Relaxed structures from a DFT study of Al(C2H5)3F adsorbed on Al/Ru-terminated RuAl(110)

They can include metastable forms and reference structures, such as a clean host or a free molecule. Learned potentials proposed many of the starting structures, and made any amorphous part.

A slab (Al33C6FH15Ru32), relaxed in rev-vdW-DF2 with the first 32 atoms held:
87
Lattice="10.3674 0 0 -3.4558 9.7744 0 0 0 25" pbc="T T F"
Ru 0.864 1.222 6
Al 3.456 1.222 6
Ru 6.048 1.222 6
Al 8.639 1.222 6
Al 0 3.665 6
Ru 2.592 3.665 6
Al 5.184 3.665 6
Ru 7.776 3.665 6
Ru -0.864 6.109 6
Al 1.728 6.109 6
Ru 4.32 6.109 6
Al 6.912 6.109 6
Al -1.728 8.553 6
Ru 0.864 8.553 6
Al 3.456 8.553 6
Ru 6.048 8.553 6
Al 0 0 8.116
Ru 2.592 0 8.116
Al 5.184 0 8.116
Ru 7.776 0 8.116
Ru -0.864 2.444 8.116
Al 1.728 2.444 8.116
Ru 4.32 2.444 8.116
Al 6.912 2.444 8.116
Al -1.728 4.887 8.116
Ru 0.864 4.887 8.116
Al 3.456 4.887 8.116
Ru 6.048 4.887 8.116
Ru -2.592 7.331 8.116
Al 0 7.331 8.116
Ru 2.592 7.331 8.116
Al 5.184 7.331 8.116
Ru 0.872 1.208 10.213
Al 3.447 1.204 10.236
Ru 6.036 1.224 10.201
Al 8.64 1.236 10.201
Al -0.007 3.655 10.224
Ru 2.602 3.652 10.196
Al 5.187 3.662 10.233
Ru 7.77 3.679 10.209
Ru -0.861 6.123 10.237
Al 1.741 6.105 10.186
Ru 4.344 6.103 10.198
Al 6.931 6.129 10.241
Ru 0.844 8.548 10.231
Al 3.45 8.548 10.207
Ru 6.051 8.552 10.214
Al -1.73 8.551 10.262
Ru 7.793 0.021 12.271
Ru 4.296 2.428 12.309
Ru 9.47 2.399 12.337
Al 1.668 2.484 12.283
Al 6.884 2.459 12.306
Al -1.684 4.845 12.32
Ru 0.884 4.944 12.273
Al 3.471 4.878 12.284
Ru 6.059 4.913 12.312
Ru 2.551 7.3 12.281
Al 5.125 7.367 12.3
Al -3.401 9.734 12.29
Al 1.778 9.75 12.304
Al -0.077 7.387 12.382
Ru 2.649 0.101 12.539
Ru 7.694 7.253 12.549
H 4.706 2.413 14.16
H 6.157 4.552 14.169
H -0.525 1.736 14.325
C 3.27 0.706 14.619
C 7.305 6.479 14.606
Al -1.964 8.791 14.569
C 3.822 2.108 14.833
H 3.055 2.892 14.831
C 6.176 5.488 14.842
H -2.115 6.029 14.935
H 5.18 5.951 14.86
H 0.576 9.749 14.927
H 7.093 7.279 15.346
H 2.487 0.635 15.407
C -0.2 1.503 15.389
H 5.99 9.247 15.416
C 0.035 0.006 15.579
H 0.699 2.112 15.572
F -0.911 7.968 15.633
H 4.352 2.181 15.804
H 6.305 4.963 15.81
H 9.354 1.903 16.015
H -3.158 9.609 16.641

A slab (Al33C6FH15Ru32), relaxed in rev-vdW-DF2 with the first 32 atoms held:
87
Lattice="10.3674 0 0 -3.4558 9.7744 0 0 0 25" pbc="T T F"
Ru 0.864 1.222 6
Al 3.456 1.222 6
Ru 6.048 1.222 6
Al 8.639 1.222 6
Al 0 3.665 6
Ru 2.592 3.665 6
Al 5.184 3.665 6
Ru 7.776 3.665 6
Ru -0.864 6.109 6
Al 1.728 6.109 6
Ru 4.32 6.109 6
Al 6.912 6.109 6
Al -1.728 8.553 6
Ru 0.864 8.553 6
Al 3.456 8.553 6
Ru 6.048 8.553 6
Al 0 0 8.116
Ru 2.592 0 8.116
Al 5.184 0 8.116
Ru 7.776 0 8.116
Ru -0.864 2.444 8.116
Al 1.728 2.444 8.116
Ru 4.32 2.444 8.116
Al 6.912 2.444 8.116
Al -1.728 4.887 8.116
Ru 0.864 4.887 8.116
Al 3.456 4.887 8.116
Ru 6.048 4.887 8.116
Ru -2.592 7.331 8.116
Al 0 7.331 8.116
Ru 2.592 7.331 8.116
Al 5.184 7.331 8.116
Ru 0.873 1.227 10.23
Al 3.468 1.221 10.191
Ru 6.061 1.221 10.208
Al 8.649 1.236 10.236
Ru 2.577 3.663 10.227
Al 5.185 3.674 10.229
Ru 7.784 3.66 10.21
Ru -0.863 6.105 10.2
Al 1.716 6.084 10.232
Ru 4.304 6.111 10.211
Al 6.898 6.105 10.194
Ru 0.879 8.541 10.193
Al -1.726 8.554 10.205
Al 3.458 8.556 10.234
Ru 6.044 8.565 10.207
Al -0.001 3.657 10.277
Ru 2.628 0.026 12.275
Ru 7.739 0.048 12.321
Ru 4.291 2.405 12.292
Al 6.866 2.492 12.31
Al -1.68 4.831 12.262
Al 3.495 4.847 12.324
Ru 6.08 4.941 12.325
Ru 2.572 7.29 12.3
Ru 7.747 7.306 12.268
Al -0.05 7.365 12.28
Al 5.15 7.368 12.304
Al -3.409 9.75 12.326
Al 1.742 9.744 12.321
Al 1.69 2.504 12.359
Ru 9.475 2.316 12.496
Ru 0.867 4.987 12.52
H 4.353 9.414 14.202
C 9.66 0.963 14.346
H 2.56 7.401 14.254
H 0.023 0.105 14.363
Al -0.093 3.765 14.529
H 6.998 4.743 14.479
C 0.834 5.981 14.582
H 0.068 6.78 14.621
C 8.34 0.41 14.867
C 2.181 6.591 14.961
H 7.619 1.199 15.111
H -0.23 1.563 15.138
H 2.967 5.834 15.075
H 7.951 6.09 15.166
C 7.574 5.075 15.388
F 1.161 3.107 15.497
H 0.56 5.4 15.493
C 8.687 4.094 15.738
H 5.035 9.562 15.77
H 2.114 7.164 15.907
H 8.248 3.11 15.975
H 6.814 5.173 16.183
H -1.196 4.427 16.676

A slab (Al33C6FH15Ru32), relaxed in rev-vdW-DF2 with the first 32 atoms held:
87
Lattice="10.3674 0 0 -3.4558 9.7744 0 0 0 25" pbc="T T F"
Ru 0.864 1.222 6
Al 3.456 1.222 6
Ru 6.048 1.222 6
Al 8.639 1.222 6
Al 0 3.665 6
Ru 2.592 3.665 6
Al 5.184 3.665 6
Ru 7.776 3.665 6
Ru -0.864 6.109 6
Al 1.728 6.109 6
Ru 4.32 6.109 6
Al 6.912 6.109 6
Al -1.728 8.553 6
Ru 0.864 8.553 6
Al 3.456 8.553 6
Ru 6.048 8.553 6
Al 0 0 8.116
Ru 2.592 0 8.116
Al 5.184 0 8.116
Ru 7.776 0 8.116
Ru -0.864 2.444 8.116
Al 1.728 2.444 8.116
Ru 4.32 2.444 8.116
Al 6.912 2.444 8.116
Al -1.728 4.887 8.116
Ru 0.864 4.887 8.116
Al 3.456 4.887 8.116
Ru 6.048 4.887 8.116
Ru -2.592 7.331 8.116
Al 0 7.331 8.116
Ru 2.592 7.331 8.116
Al 5.184 7.331 8.116
Ru 0.863 1.231 10.223
Al 3.465 1.215 10.189
Ru 6.068 1.22 10.199
Al 8.652 1.244 10.225
Ru 2.582 3.663 10.222
Al 5.187 3.663 10.203
Al 1.711 6.09 10.225
Ru 4.299 6.115 10.194
Al 6.897 6.12 10.179
Al -1.725 8.55 10.204
Ru 0.873 8.534 10.199
Al 3.455 8.553 10.228
Ru 6.035 8.57 10.194
Al 0.003 3.663 10.274
Ru 7.802 3.688 10.261
Ru -0.876 6.076 10.261
Ru 2.61 0.035 12.281
Ru 7.789 0.019 12.3
Ru 4.292 2.414 12.281
Al 1.677 2.479 12.337
Al 6.86 2.488 12.302
Al 3.526 4.86 12.3
Ru 6.073 4.927 12.268
Ru 2.578 7.311 12.3
Al 5.158 7.349 12.292
Ru 7.746 7.293 12.269
Al -0.059 7.363 12.302
Al -3.408 9.717 12.302
Al 1.738 9.767 12.279
Ru 9.453 2.318 12.521
Ru 0.965 4.974 12.521
Al -1.693 4.862 12.57
H 2.965 7.346 14.157
H 4.415 9.421 14.157
Al -0.077 3.718 14.487
C 8.944 1.619 14.595
F -1.562 4.77 14.608
C 1.456 5.686 14.595
C 7.837 0.593 14.813
H 6.829 1.027 14.796
C 2.058 7.07 14.812
H 1.316 7.878 14.793
H 9.869 1.187 15.005
H 2.171 4.956 15.006
H 8.654 2.447 15.272
H 0.579 5.686 15.272
H 2.783 2.752 15.448
H 1.75 1.318 15.453
H 7.953 0.09 15.794
H 2.57 7.129 15.794
C 1.986 2.24 16.017
C 0.748 3.132 16.209
H 0.001 2.592 16.813
H 1.027 4.015 16.808
H 2.429 1.923 16.975

A slab (Al33C6FH15Ru32), relaxed in rev-vdW-DF2 with the first 32 atoms held:
87
Lattice="10.3674 0 0 -3.4558 9.7744 0 0 0 25" pbc="T T F"
Ru 0.864 1.222 6
Al 3.456 1.222 6
Ru 6.048 1.222 6
Al 8.639 1.222 6
Al 0 3.665 6
Ru 2.592 3.665 6
Al 5.184 3.665 6
Ru 7.776 3.665 6
Ru -0.864 6.109 6
Al 1.728 6.109 6
Ru 4.32 6.109 6
Al 6.912 6.109 6
Al -1.728 8.553 6
Ru 0.864 8.553 6
Al 3.456 8.553 6
Ru 6.048 8.553 6
Al 0 0 8.116
Ru 2.592 0 8.116
Al 5.184 0 8.116
Ru 7.776 0 8.116
Ru -0.864 2.444 8.116
Al 1.728 2.444 8.116
Ru 4.32 2.444 8.116
Al 6.912 2.444 8.116
Al -1.728 4.887 8.116
Ru 0.864 4.887 8.116
Al 3.456 4.887 8.116
Ru 6.048 4.887 8.116
Ru -2.592 7.331 8.116
Al 0 7.331 8.116
Ru 2.592 7.331 8.116
Al 5.184 7.331 8.116
Ru 0.847 1.234 10.2
Al 3.444 1.208 10.209
Ru 6.046 1.225 10.21
Al 8.628 1.208 10.249
Ru 2.591 3.672 10.199
Al 5.196 3.683 10.209
Ru 7.806 3.655 10.22
Ru -0.874 6.103 10.221
Al 1.708 6.091 10.245
Ru 4.301 6.127 10.199
Al 6.897 6.092 10.193
Ru 0.877 8.541 10.195
Ru 6.047 8.549 10.205
Al -1.711 8.568 10.22
Al 3.472 8.573 10.244
Al 0.007 3.677 10.286
Al -3.391 9.702 12.248
Al 5.185 0.003 12.284
Ru 4.309 2.449 12.268
Al 1.703 2.483 12.257
Al 6.873 2.473 12.294
Al 3.481 4.88 12.294
Ru 6.074 4.913 12.304
Ru 2.577 7.337 12.302
Al 5.164 7.333 12.308
Ru 7.765 7.265 12.267
Al -0.035 7.375 12.299
Ru 2.616 0.036 12.35
Al -1.673 4.827 12.365
Ru 7.824 0.007 12.509
Ru 9.478 2.368 12.452
Ru 0.905 4.962 12.533
C 9.087 0.705 14.117
H 3.509 9.659 14.147
H 9.289 1.829 14.297
H 2.493 7.356 14.282
H 2.17 0.684 14.363
H 9.955 0.158 14.519
Al 0.472 3.562 14.555
C 1.026 5.728 14.724
C 7.827 0.336 14.846
H 0.161 6.405 14.805
H 3.205 5.865 15.02
C 2.31 6.501 15.007
H 2.899 3.05 15.211
H 7.324 1.195 15.309
C 2.111 1.052 15.438
C 1.949 2.567 15.513
F -0.913 3.607 15.565
H 4.515 9.293 15.566
H 0.886 5.133 15.666
H 1.266 0.514 15.894
H 3.036 0.687 15.912
H 2.261 7.037 15.976
H 1.788 2.838 16.575

A slab (Al33C6FH15Ru32), relaxed in rev-vdW-DF2 with the first 32 atoms held:
87
Lattice="10.3674 0 0 -3.4558 9.7744 0 0 0 25" pbc="T T F"
Ru 0.864 1.222 6
Al 3.456 1.222 6
Ru 6.048 1.222 6
Al 8.639 1.222 6
Al 0 3.665 6
Ru 2.592 3.665 6
Al 5.184 3.665 6
Ru 7.776 3.665 6
Ru -0.864 6.109 6
Al 1.728 6.109 6
Ru 4.32 6.109 6
Al 6.912 6.109 6
Al -1.728 8.553 6
Ru 0.864 8.553 6
Al 3.456 8.553 6
Ru 6.048 8.553 6
Al 0 0 8.116
Ru 2.592 0 8.116
Al 5.184 0 8.116
Ru 7.776 0 8.116
Ru -0.864 2.444 8.116
Al 1.728 2.444 8.116
Ru 4.32 2.444 8.116
Al 6.912 2.444 8.116
Al -1.728 4.887 8.116
Ru 0.864 4.887 8.116
Al 3.456 4.887 8.116
Ru 6.048 4.887 8.116
Ru -2.592 7.331 8.116
Al 0 7.331 8.116
Ru 2.592 7.331 8.116
Al 5.184 7.331 8.116
Ru 0.889 1.213 10.223
Ru 6.043 1.232 10.198
Al 8.644 1.23 10.225
Al 5.167 3.649 10.242
Al -0.013 3.651 10.193
Ru 2.583 3.662 10.221
Ru 7.76 3.679 10.203
Ru -0.862 6.108 10.209
Al 1.745 6.125 10.22
Ru 4.334 6.097 10.189
Al 6.932 6.126 10.245
Al -1.74 8.54 10.25
Al 3.449 8.546 10.201
Ru 0.847 8.564 10.197
Ru 6.049 8.554 10.211
Al 3.458 1.236 10.281
Al 5.127 0.06 12.238
Al 10.31 0.03 12.301
Al 6.947 2.414 12.304
Ru -0.829 2.478 12.304
Ru 0.854 4.828 12.272
Al 3.422 4.94 12.296
Ru 6.043 4.88 12.302
Al 8.623 4.892 12.31
Al 0.079 7.266 12.26
Al 5.208 7.312 12.269
Ru 2.629 7.379 12.326
Ru 4.288 9.744 12.295
Al 1.785 2.39 12.362
Ru -0.9 9.705 12.45
Ru 4.368 2.529 12.53
Ru -2.526 7.34 12.517
H 6.972 7.227 14.148
C -1.275 8.053 14.131
H 5.973 4.928 14.277
H -1.085 9.183 14.294
Al 3.846 1.18 14.546
H -0.401 7.522 14.545
H 2.423 8.178 14.481
H 3.523 9.615 14.548
C 4.438 3.355 14.7
H 3.594 4.063 14.753
C -2.538 7.682 14.851
C 5.738 4.09 15.007
H 6.611 3.425 15.052
C 2.794 9.009 15.146
H 7.319 8.542 15.307
F 2.418 1.324 15.49
H 4.246 2.776 15.641
H -2.397 6.868 15.575
C 5.106 0.084 15.681
H 3.388 8.509 15.931
H 5.68 4.642 15.966
H 0.974 9.221 16.281
H 5.526 0.817 16.398
